DFT results

* BaLa2ZnO5 [I4/mcm]: HSE06 hybrid DFT lattice thermal conductivity along a at 300 K by the Boltzmann equation in HSE06 2.00 W/(m K), lattice thermal conductivity along b at 300 K by the Boltzmann equation in HSE06 2.00 W/(m K), lattice thermal conductivity along c at 300 K by the Boltzmann equation in HSE06 2.23 W/(m K), free path beyond which half of the heat is carried at 300 K by the Boltzmann equation in HSE06 10.7 nm, mean lattice thermal conductivity with one isotope of each element at 300 K by the Boltzmann equation in HSE06 2.08 W/(m K), share of the heat-carrying phonons' scattering that is by four-phonon collisions at 300 K by the Boltzmann equation in HSE06 13.8 %
* Be2Si2AsP3 [C2]: HSE06 hybrid DFT lattice thermal conductivity along a at 300 K by the Boltzmann equation in HSE06 91.45 W/(m K), lattice thermal conductivity along b at 300 K by the Boltzmann equation in HSE06 88.00 W/(m K), lattice thermal conductivity along c at 300 K by the Boltzmann equation in HSE06 93.41 W/(m K), free path beyond which half of the heat is carried at 300 K by the Boltzmann equation in HSE06 628.9 nm, mean lattice thermal conductivity with one isotope of each element at 300 K by the Boltzmann equation in HSE06 91.10 W/(m K), share of the heat-carrying phonons' scattering that is by four-phonon collisions at 300 K by the Boltzmann equation in HSE06 5.0 %
* NdZnAsO [P4/nmm]: HSE06 hybrid DFT lattice thermal conductivity along a at 300 K by the Boltzmann equation in HSE06 7.89 W/(m K), lattice thermal conductivity along b at 300 K by the Boltzmann equation in HSE06 7.89 W/(m K), lattice thermal conductivity along c at 300 K by the Boltzmann equation in HSE06 2.86 W/(m K), free path beyond which half of the heat is carried at 300 K by the Boltzmann equation in HSE06 19.2 nm, mean lattice thermal conductivity with one isotope of each element at 300 K by the Boltzmann equation in HSE06 6.30 W/(m K), share of the heat-carrying phonons' scattering that is by four-phonon collisions at 300 K by the Boltzmann equation in HSE06 7.9 %
* Mn2O(BO3) [P21/c]: HSE06 hybrid DFT (remark: without scattering by spins) lattice thermal conductivity along a at 300 K by the Boltzmann equation in HSE06 3.86 W/(m K), lattice thermal conductivity along b at 300 K by the Boltzmann equation in HSE06 3.44 W/(m K), lattice thermal conductivity along c at 300 K by the Boltzmann equation in HSE06 4.08 W/(m K), mean lattice thermal conductivity with one isotope of each element at 300 K by the Boltzmann equation in HSE06 3.83 W/(m K), lattice thermal conductivity in its best direction at 300 K by the Boltzmann equation in HSE06 4.08 W/(m K)
* MgP2 [Pna21, orthorhombic]: HSE06 hybrid DFT lattice thermal conductivity along a at 300 K by the Boltzmann equation in HSE06 11.73 W/(m K), lattice thermal conductivity along b at 300 K by the Boltzmann equation in HSE06 13.11 W/(m K), lattice thermal conductivity along c at 300 K by the Boltzmann equation in HSE06 16.14 W/(m K), free path beyond which half of the heat is carried at 300 K by the Boltzmann equation in HSE06 134.0 nm, mean lattice thermal conductivity with one isotope of each element at 300 K by the Boltzmann equation in HSE06 13.81 W/(m K), share of the heat-carrying phonons' scattering that is by four-phonon collisions at 300 K by the Boltzmann equation in HSE06 7.1 %
* CuV2O6 [P-1, triclinic]: HSE06 hybrid DFT (remark: without scattering by spins) lattice thermal conductivity along a at 300 K by the Boltzmann equation in HSE06 5.70 W/(m K), lattice thermal conductivity along b at 300 K by the Boltzmann equation in HSE06 4.11 W/(m K), lattice thermal conductivity along c at 300 K by the Boltzmann equation in HSE06 3.64 W/(m K), mean lattice thermal conductivity with one isotope of each element at 300 K by the Boltzmann equation in HSE06 4.27 W/(m K), lattice thermal conductivity in its best direction at 300 K by the Boltzmann equation in HSE06 5.99 W/(m K)
* TmCuTe2 [P3m1]: HSE06 hybrid DFT lattice thermal conductivity along a at 300 K by the Boltzmann equation in HSE06 2.92 W/(m K), lattice thermal conductivity along b at 300 K by the Boltzmann equation in HSE06 2.92 W/(m K), lattice thermal conductivity along c at 300 K by the Boltzmann equation in HSE06 2.34 W/(m K), free path beyond which half of the heat is carried at 300 K by the Boltzmann equation in HSE06 56.0 nm, mean lattice thermal conductivity with one isotope of each element at 300 K by the Boltzmann equation in HSE06 2.74 W/(m K), share of the heat-carrying phonons' scattering that is by four-phonon collisions at 300 K by the Boltzmann equation in HSE06 12.3 %
* CaAl2O4 [P21/m, monoclinic]: HSE06 hybrid DFT lattice thermal conductivity along a at 300 K by the Boltzmann equation in HSE06 20.89 W/(m K), lattice thermal conductivity along b at 300 K by the Boltzmann equation in HSE06 15.45 W/(m K), lattice thermal conductivity along c at 300 K by the Boltzmann equation in HSE06 11.87 W/(m K), free path beyond which half of the heat is carried at 300 K by the Boltzmann equation in HSE06 38.9 nm, mean lattice thermal conductivity with one isotope of each element at 300 K by the Boltzmann equation in HSE06 16.09 W/(m K), share of the heat-carrying phonons' scattering that is by four-phonon collisions at 300 K by the Boltzmann equation in HSE06 3.7 %
* ZnAlPSe [R3m, rhombohedral]: HSE06 hybrid DFT lattice thermal conductivity along a at 300 K by the Boltzmann equation in HSE06 26.61 W/(m K), lattice thermal conductivity along b at 300 K by the Boltzmann equation in HSE06 26.61 W/(m K), lattice thermal conductivity along c at 300 K by the Boltzmann equation in HSE06 20.19 W/(m K), free path beyond which half of the heat is carried at 300 K by the Boltzmann equation in HSE06 143.7 nm, mean lattice thermal conductivity with one isotope of each element at 300 K by the Boltzmann equation in HSE06 25.81 W/(m K), share of the heat-carrying phonons' scattering that is by four-phonon collisions at 300 K by the Boltzmann equation in HSE06 12.0 %
* AgBTe2 [I-42d, tetragonal]: HSE06 hybrid DFT lattice thermal conductivity along a at 300 K by the Boltzmann equation in HSE06 1.71 W/(m K), lattice thermal conductivity along b at 300 K by the Boltzmann equation in HSE06 1.71 W/(m K), lattice thermal conductivity along c at 300 K by the Boltzmann equation in HSE06 1.36 W/(m K), free path beyond which half of the heat is carried at 300 K by the Boltzmann equation in HSE06 25.5 nm, mean lattice thermal conductivity with one isotope of each element at 300 K by the Boltzmann equation in HSE06 1.63 W/(m K), share of the heat-carrying phonons' scattering that is by four-phonon collisions at 300 K by the Boltzmann equation in HSE06 14.3 %
* MgSb2O6 [P42/mnm]: HSE06 hybrid DFT lattice thermal conductivity along a at 300 K by the Boltzmann equation in HSE06 26.97 W/(m K), lattice thermal conductivity along b at 300 K by the Boltzmann equation in HSE06 26.97 W/(m K), lattice thermal conductivity along c at 300 K by the Boltzmann equation in HSE06 32.08 W/(m K), free path beyond which half of the heat is carried at 300 K by the Boltzmann equation in HSE06 104.4 nm, mean lattice thermal conductivity with one isotope of each element at 300 K by the Boltzmann equation in HSE06 29.15 W/(m K), share of the heat-carrying phonons' scattering that is by four-phonon collisions at 300 K by the Boltzmann equation in HSE06 2.5 %
* YAl2N3 [Cmc21, orthorhombic]: HSE06 hybrid DFT lattice thermal conductivity along a at 300 K by the Boltzmann equation in HSE06 15.80 W/(m K), lattice thermal conductivity along b at 300 K by the Boltzmann equation in HSE06 18.27 W/(m K), lattice thermal conductivity along c at 300 K by the Boltzmann equation in HSE06 21.97 W/(m K), free path beyond which half of the heat is carried at 300 K by the Boltzmann equation in HSE06 152.5 nm, mean lattice thermal conductivity with one isotope of each element at 300 K by the Boltzmann equation in HSE06 18.69 W/(m K), share of the heat-carrying phonons' scattering that is by four-phonon collisions at 300 K by the Boltzmann equation in HSE06 5.6 %